Calculated properties

AsBePPb (I212121, No. 24) by DFT-PBEsol -> elastic Debye temperature θD 295.0 K
Pb4Se2STe (Cmmm) by DFT (LDA) -> elastic Debye temperature θD 215.5 K